Computed values

Calculations on a Ga atom (neighbours O at 1.83, 1.84 and 1.85 Å; H at 1.63 Å; nearest metal Ga at 3.07 Å; 1.63 Å from the defect) at an O vacancy holding one H (charge +1; as H on metal; the missing O was bonded to 1 In, 1 Ga and 2 Zn; nearest metals Ga at 1.8 Å, Zn at 2.2 Å, In at 2.5 Å, Zn at 2.9 Å and Ga at 3.2 Å) in amorphous In-Ga-Zn oxide (In:Ga:Zn = 1:1:2) with HSE06 on r2SCAN geometries (remark: such values missed their lab check; a learned potential made the glass) yield a C_Q(⁷¹Ga) of 11.3 MHz and an electric field gradient asymmetry parameter of 0.83.
Calculations on an O vacancy near the monoclinic-HfO2(001)/amorphous-SiO2 interface (0.6 Å into the amorphous SiO2 from interface 2, total charge +1, reaction: H in the O vacancy → the vacancy + H on a nearby anion) with HSE06 (remark: one path at one site in one model; the products have a lower arrangement; not checked against measurements) yield a back-reaction barrier, E_b,rev of 0.04 eV and an E_FS − E_IS of 2.52 eV.
With r²SCAN, we obtain for the nitrogen–titanium complex (N(i)–Ti(Si)) in 4H-SiC (4H polytype, charge -1, on the Si site with 4 C at 1.88 to 1.89 Å and the C site with 4 Si at 1.88 to 1.90 Å, atom: N with 1 C at 1.38 Å, 1 Si at 1.63 Å and 1 Ti at 1.83 Å, part of the defect) a QTAIM atomic charge of N in the ground state of -1.71 e.
Calculations on an ordered monolayer of the alkyne C14H26 (Si-H* + R-C≡CH → Si-CH=CHR*, R = dodecyl) on Si(110), with one H on each top Si atom (4.79 molecules per nm², 2 per cell) with rev-vdW-DF2 (remark: this kind of calculation missed its lab check; such tilts were far too large) yield an average chain tilt angle with respect to the surface normal of 35.5 °.